DFT results

| crystal | case | functional | shortest O_ads–Ni_surf bond distance [Å] |
|---|---|---|---|
| H2O adsorbed on bare Ni(111) | coverage 1.20 per nm², intact | rev-vdW-DF2 | 2.13 |